DFT results

compound  symmetry  case  theory  remark  result
Zr6N5(110) slab  C2/m, monoclinic  d_slab = 13.9 Å  HISS  -  electron work function 3.3 eV
TiTaMo4  Cmmm  (010) surface, 19.1 Å film  HSE06  -  electron work function 3.9 eV
AuTi4SiN2  P-6m2, hexagonal  Si_{Au}^×, 32-site supercell  r2SCAN  -  average outward movement of the atoms coordinating the defect site -0.007 Å; maximum displacement of a host atom from its unrelaxed position 0.024 Å
Sn6AuCo  R-3, rhombohedral  Ag_{Au}, site fraction 1/4  optB88-vdW  -  density of states within about 0.4 eV of the Fermi energy 0.531 states/eV per atom
ordered Sr0.5Ca0.5I2  P2/m, monoclinic  two-dimensional (2D) nanosheet, 1-layer slab  r2SCAN+D3(BJ)  doubtful  CBM effective mass 0.59 m_e
ZnNiRhSc  F-43m, cubic  Pd_{Ni}, site fraction 1/8  PBEsol  -  substitution energy E_sub -0.8 eV
VBa2PO7  Cm, monoclinic  Ba_{i}^×, 33-site supercell  PBEsol+U  -  net μ_spin per cell 2 Bohr magnetons; largest local magnetic moment (spin contribution) 0.924 Bohr magnetons
Pb2STe  R3m  (11-20) surface, 8.5 Å film  HSE06  -  calculated band gap E_g 1.9 eV
Ag3Rh2Mg4(0001) slab  P-3m1, trigonal  d_slab = 8.4 Å  r2SCAN+rVV10  -  electron work function 4.2 eV
InCo2U2  P4/mbm, tetragonal  -  LDA+SOC  -  density of states within about 0.4 eV of the Fermi energy 1.933 states/eV per atom
Ir3B2  Fdd2, orthorhombic  Ir_{B}^×, 30-atom host supercell, Ir-rich regime  PET-OMat-S (machine-learned potential)  -  defect formation enthalpy ΔH_f 4.3 eV
GaCoRuGe(110) slab  F-43m, cubic  d_slab = 8.3 Å  r2SCAN  -  electron work function 4.9 eV
HfNi2Ge2(100) slab  I4/mmm, tetragonal  d_slab = 3.8 Å  PBEsol  -  electron work function 4.5 eV
Ir5V(010) slab  Cmmm, orthorhombic  d_slab = 11.4 Å  HSE06  -  calculated band gap E_g 0.0 eV
chalcopyrite zinc tin phosphide  -  Zr_{Sn}, site fraction 1/8  HSE06  doubtful: it includes the strain energy of another functional's geometry  substitution energy E_sub -0.9 eV
InPu(110) slab  P4/mmm, tetragonal  d_slab = 11.0 Å  PBEsol  -  density of states within about 0.2 eV of the Fermi energy 3.255 states/eV per atom; spin polarisation of the electronic states near the Fermi level 82.37 %; largest local magnetic moment (spin contribution) 5.221 Bohr magnetons